Computed values

At the r2SCAN level, Sn2PbSiO8 [Cmm2] shows a CBM effective mass of 0.20 m₀.